Calculated properties

crystal	symmetry	system	theory	remark	result
hexagonal La2O3	P-3m1	pair made of a Hf-for-La substitution and the H interstitial (Hf_La–H_i), charge -1, spin 1/2, about Cs symmetry, nucleus: H with 1 Hf at 2.10 Å and 4 La at 2.53 to 2.90 Å, part of the defect, 5.99 Å from the atom with the most spin	r²SCAN on HSE06 geometries	a lower, rearranged state exists; the cell is far too small for this state	¹H isotropic hyperfine coupling constant 4.55 MHz; ¹H dipolar hyperfine coupling T (A∥ = a_iso + 2T) 0.36 MHz; site spin magnetisation (Voronoi-cell integration) 0.002 electrons
GaAs	-	pair made of a Si-for-Ga substitution and the H interstitial (Si_Ga–H_i), charge +1, spin 1/2, about C3v symmetry, nucleus: H with 1 Si at 1.54 Å and 1 As at 1.86 Å, part of the defect, 1.86 Å from the atom with the most spin	DD-PBE0 on HSE06 geometries	this charge is never the stable one	¹H isotropic hyperfine coupling constant -25.5 MHz; ¹H dipolar hyperfine coupling T (A∥ = a_iso + 2T) 19.9 MHz; site spin magnetisation (Voronoi-cell integration) 0.133 electrons
zinc-blende SiGe	F-43m	pair made of a Sn-for-Ge substitution and the H interstitial (Sn_Ge–H_i), an ordered alloy, charge 0, spin 1/2, about C3v symmetry, nucleus: H with 1 Si at 1.56 Å, part of the defect, 4.41 Å from the atom with the most spin	HSE06	this charge is never the stable one; sensitive to the k-mesh; rough, as it's sensitive to the k-mesh	¹H isotropic hyperfine coupling constant 127 MHz; ¹H dipolar hyperfine coupling T (A∥ = a_iso + 2T) 0.10 MHz
alpha-Al2O3	-	pair made of a Zn-for-Al substitution and the H interstitial (Zn_Al–H_i), charge +2, spin 1, about C1 symmetry, nucleus: H with 1 O at 0.99 Å, part of the defect, 2.93 Å from the atom with the most spin	DD-PBE0 on HSE06 geometries	-	¹H isotropic hyperfine coupling constant -0.28 MHz; ¹H dipolar hyperfine coupling T (A∥ = a_iso + 2T) 2.38 MHz; site spin magnetisation (Voronoi-cell integration) 0.001 electrons